Simulation summary

1. In₂Cu₅Ir₅ (space group #13), 2 + 2 superlattice: DFT (PBEsol) average DOS within approximately ±0.4 eV of the Fermi level 0.798 states/eV per atom
2. SrCaNi₂Sn₂Ge₄ (space group #38), 1 + 1 superlattice: DFT (r2SCAN) average DOS within approximately ±0.4 eV of the Fermi level 0.348 states/eV per atom
3. HfGaSn2 (space group I4/mmm): DFT (r2SCAN) average DOS within approximately ±0.4 eV of the Fermi level 0.557 states/eV per atom
4. BaSrAu₂P₂ (space group #119), 1 + 1 superlattice: DFT (PBEsol) average DOS within approximately ±0.4 eV of the Fermi level 0.291 states/eV per atom
5. MgCdTeSe (space group #8), 4 + 4 superlattice: hybrid DFT (HSE06) average DOS within approximately ±0.4 eV of the Fermi level 0.043 states/eV per atom
6. Mg₂SiAl₂ (space group #10): DFT (PBEsol) average DOS within approximately ±0.4 eV of the Fermi level 0.392 states/eV per atom, maximum phonon frequency at Γ (simulation cell) 355.7 cm⁻¹
7. ZrV₂C (space group #63): DFT (PBEsol) average DOS within approximately ±0.4 eV of the Fermi level 0.821 states/eV per atom
8. MgPt₂In (space group #123): WC average DOS within approximately ±0.4 eV of the Fermi level 0.313 states/eV per atom